## sinoite (disilicon dinitride oxide), F in an interstitial position
DD-RSH-CAM results
remark: a lower state may be missing; a further charge may be stable; this method missed its lab check
most positive stable charge state: 1 e
lower end of the stable charge-state range: -1 e